Calculated properties

Al2Sc in Fd-3m, #227, Sc_Al antisite paired with an Al interstitial, lowest-energy configuration found / DFT (r2SCAN) / Ω_rel (supercell size: 96 sites): 34.4 Å3